Simulation summary

Compound	Symmetry	System	Method	Remark	Result	measured
TlLaSe2	R-3m	carriers: holes	a model fitted to full electron-phonon transport (PBEsol, on bands fitted to HSE06's)	-	maximum p-type power factor (direction-averaged, from a model fitted to full matrix elements) 3.4 μW/(cm K²)	-
Cs2TlAsTe3	P213	-	HSE	-	theoretical band-gap energy 1.85 eV	-
2H-NbS2	-	-	optB86b-vdW	-	density 4.58 g cm⁻³; E_hull (compound itself excluded from the hull) 4 meV per atom; total DOS at the Fermi energy 0.92 per eV per atom	density = 4.41 g/cm³ (hexagonal)
monoclinic Cu2LaO4	No. 12	temperature: 300	Boltzmann equation in the hybrid HSE06	-	mean fractional phonon linewidth ⟨Γ/ω⟩ at T = 300 K from HSE06 1.8 %; wave-like tunneling fraction of κ_L at 300 K from the Boltzmann transport equation with HSE06 5.69 %	-
CsKTiMoN4	P213	temperature: 300	Boltzmann equation in PET-MAD, on a structure that the potential relaxed and DFT didn't	-	orientationally averaged κ_ph at T = 300 K from the BTE with MLIP force constants 1.55 W m⁻¹ K⁻¹; κ_L along the highest-κ_L direction (BTE, MLIP, 300 K) 1.55 W m⁻¹ K⁻¹; min. principal κ_L (300 K, BTE, MLIP) 1.55 W m⁻¹ K⁻¹; max/min LTC anisotropy at 300 K (MLIP-BTE) 1.00; average isotopically pure lattice thermal conductivity at 300 K (BTE, machine-learning potential) 1.55 W m⁻¹ K⁻¹; average phonon linewidth-to-frequency ratio at 300 K from the Boltzmann transport equation with a machine-learned interatomic potential 4.43 %	-
monoclinic Al2N4SiZn	No. 4	-	Boltzmann equation in r2SCAN	-	fractional contribution of intermode tunnelling to κ_ph at T = 300 K from the phonon Boltzmann equation in r2SCAN 0.76 %; κ_L,max/κ_L,min at 300 K (r2SCAN, BTE) 1.38; lowest principal lattice thermal conductivity at 300 K from the phonon Boltzmann equation with r2SCAN force constants 46.74 W m⁻¹ K⁻¹; mean relative phonon linewidth at 300 K (BTE, r2SCAN) 0.42 %; r2SCAN BTE lattice thermal conductivity at 300 K, averaged over x, y and z 56.60 W m⁻¹ K⁻¹; r²SCAN κ_l,avg at T = 300 K and grain size d = 20 nm 6.7 W m⁻¹ K⁻¹	-
rhombohedral MgO12W6	No. 148	-	r2SCANh	-	net magnetic moment μ 0.00 μB per atom	-
cubic F2Fe	No. 205	-	r²SCAN	the magnetic order is undecided	net magnetic moment μ 0.00 μB per atom	F2Fe (amorphous): saturation moment per atom = 1.3 μB (film, approximate; saturated at high field, below 21 K, magnetization)
orthorhombic Cu2La2O5	No. 55	-	r²SCAN	-	maximum magnetic moment on an individual atom 0.51 Bohr magnetons; magnetization 0.00 T; energy gain of the FM state over the most stable alternative spin configuration -92 meV per magnetic atom	-
rhombohedral Cu6GeO22Ta6Ti	No. 148	-	r2SCAN+U	-	net magnetic moment μ 0.00 μB per atom	-
monoclinic BaLi2O8W2	No. 15	compare: mixture	GGA-PBEsol	-	volume V from the PBE functional revised for solids (PBEsol) 16.37 Å^3/atom; energy of formation ΔE_f (GGA-PBEsol) -2.443 eV per atom	-
rhombohedral F3PbRb	No. 161	-	HSE	-	theoretical minimum direct band gap 5.65 eV	-
rhombohedral Te4Y3	No. 166	-	vdW-DF-cx	-	atomic volume 31.7 Å^3/atom	-
cubic Fe2LiO8Rh3	No. 212	temperature: 300, grain: 50	Boltzmann equation in PBEsol	-	mean frequency-normalised phonon broadening at 300 K from Boltzmann transport with the PBEsol functional 1.57 %; coherence fraction κ_C/κ_L at 300 K (PBEsol, BTE) 2.22 %	-
orthorhombic FO4Ti3	No. 63	-	GGA-PBEsol	the magnetic order is undecided	maximum magnetic moment on an individual atom 0.37 Bohr magnetons; magnetization 0.00 T; unsigned degree of spin polarisation at E_F 0.00 %; energy gain of the FM state over the most stable alternative spin configuration -2 meV per magnetic atom	-
Lu2Al3C3N	P63/mmc	-	HSE	-	theoretical minimum direct band gap 1.82 eV	-
trigonal MgP2Zn2	No. 164	-	r²SCAN	-	formation energy -0.49 eV per atom	-
orthorhombic GdLiO6Ti2	No. 36	-	r²SCAN	-	incompressibility 141 GPa	-
rhombohedral Ag3As12Ge3KSi3Sn4	No. 146	-	r2SCAN+rVV10	-	net magnetic moment μ 0.00 μB per atom	-
trigonal O6SbTiY	No. 149	-	r²SCAN	-	density 5.23 g cm⁻³; E_hull (compound itself excluded from the hull) 19 meV per atom; cohesive energy per atom 5.97 eV per atom	-
trigonal Al3C7Hf4Zr	No. 156	-	r²SCAN	-	formation energy -0.78 eV per atom	-
trigonal Sb2Te	No. 164	-	r2SCAN+D4	-	degree of current spin polarization (negative when minority-spin dominated) 0.00 %; rms electron velocity at the Fermi level 13.70 10⁵ m/s; a-axis plasma energy ħω_p 8.76 eV; ħω_p,b 8.76 eV; plasma frequency along the c axis 9.36 eV; smallest unscreened plasma frequency for any polarisation direction 8.76 eV	-
hexagonal Pt3V	No. 194	double counting: fixed, bands: r2scan, kelvin: 600	r2SCAN+DMFT at 600 K with a fixed double counting, paramagnetic, with an assumed rate for phonons	with mostly assumed scattering	ρ_DMFT(600 K) 55 uOhm cm; DFT+DMFT thermopower S(600 K) -3 μV/K	-
Ca2AlGeO6	Fm-3m	-	r2SCAN+rVV10	-	density 4.46 g cm⁻³; E_hull (compound itself excluded from the hull) 108 meV per atom; cohesive energy per atom 5.67 eV per atom; total DOS at the Fermi energy 0.38 per eV per atom	-